DFT results

PBE gives the point defect N_{O} (site 8 of 10) in Ta3NbO10 (space group Pm) (x_N = 10%) (remark: doubtful: the moment doesn't fit the electron count, so bands are partly filled on this k-mesh) a total spin moment per cell of 0.667 μB and a maximum local spin moment of 0.350 μB.